Computed values

Q: What does RPBE//rev-vdW-DF2 give for the reaction CH3CH2CHC* → CH3CHCHC* + H* on N/Ti-terminated TiN(100)?
A: The energy barrier for the surface reaction from the adsorbed initial state is 1.51 eV.

Task: estimate the RPBE//rev-vdW-DF2 result for OSiO(a) → SiO(a) + O(a) on CoSi(100)-Co/Si.
Answer: energy barrier for the surface reaction from the adsorbed initial state 0.96 eV

Q: What does optB88-vdW//rev-vdW-DF2 give for the bond scission of adsorbed HCHO that gives CH2* and O* on iridium (111) (remark: the same calculation in rev-vdW-DF2 missed its lab check)?
A: The energy barrier for the surface reaction from the adsorbed initial state is 0.95 eV and the transition-state energy referenced to the vapour-phase reactant is -0.08 eV.

Q: What does r²SCAN+rVV10//rev-vdW-DF2 give for the bond scission of adsorbed CH3CC that gives CH2CC* and H* on cobalt (0001) (remark: the same calculation in rev-vdW-DF2 missed its lab check)?
A: The energy barrier for the surface reaction from the adsorbed initial state is 0.76 eV.

Task: estimate the r²SCAN+rVV10//rev-vdW-DF2 result for the bond scission of adsorbed CH3 that gives CH2* and H* on rhodium (211) (remark: the same calculation in rev-vdW-DF2 missed its lab check; the slab's lower magnetic state isn't used).
Answer: energy barrier for the surface reaction from the adsorbed initial state 0.41 eV

Q: What does RPBE//rev-vdW-DF2 give for CCHCHC* → 2 CHC* on Si-terminated NbSi2(10-12)?
A: The energy barrier for the surface reaction from the adsorbed initial state is 1.63 eV.

Q: What does r²SCAN+rVV10//rev-vdW-DF2 give for *MoO(NH)(OH) → *MoO(OH) + *NH on β-Mo2N(001) (Mo/N-terminated) (remark: the same calculation in rev-vdW-DF2 missed its lab check)?
A: The energy barrier for the surface reaction from the adsorbed initial state is 0.86 eV.

Task: estimate the rev-vdW-DF2 result for the reaction SiHCH3* → CH3* + SiH* on Si-terminated TaSi2(10-12) (remark: this method missed its lab check; the surface itself rearranges).
Answer: energy barrier for the surface reaction from the adsorbed initial state 1.27 eV

Q: What does RPBE//rev-vdW-DF2 give for the reaction TiCp2* → Ti(Cp)* + (Cp)* on Si-terminated C54-TiSi2(111) (remark: DFT didn't follow the whole path)?
A: The energy barrier for the surface reaction from the adsorbed initial state is 1.24 eV.

Task: estimate the r²SCAN+rVV10//rev-vdW-DF2 result for *Ta(CH3)2Cl → *Ta(CH3)Cl + *CH3 on the Al-terminated (110) facet of Al3Ta (remark: the same calculation in rev-vdW-DF2 missed its lab check; the saddle is mainly another motion than the bond's breaking).
Answer: energy barrier for the surface reaction from the adsorbed initial state 0.63 eV

Q: What does RPBE//rev-vdW-DF2 give for cyclo[C(CH2CH3)(SiI2)CHCHCHCH]* → EtCp* + SiI2* on Si-terminated CoSi2(111)?
A: The energy barrier for the surface reaction from the adsorbed initial state is 0.60 eV.

Q: What does rev-vdW-DF2 give for the bond scission of adsorbed CF3C(O)CC(O)O that gives CF3C(O)CCO* and O* on copper (111) (remark: this method missed its lab check)?
A: The energy barrier for the surface reaction from the adsorbed initial state is 0.54 eV.